DFT results

When TlMnAlO5 (Pbam) is calculated with r²SCAN+U, the maximum atomic magnetic moment μ_max is 2.58 μ_B, the net magnetization is 0.00 T and the ferromagnetic stabilization energy relative to the lowest competing magnetic order is -9 meV per magnetic atom.